DFT results

* amorphous SiO2 film surface with an areal OH density of 4.1/nm², bis(cyclopentadienyl)cobalt adsorbed, supercell area of 1.45 nm²: optB88-vdW//r2SCAN+rVV10 (remark: not checked against measurements; one patch of a glass that a learned potential made; the slab has a lower form) molecular adsorption energy (negative if bound) -1.08 eV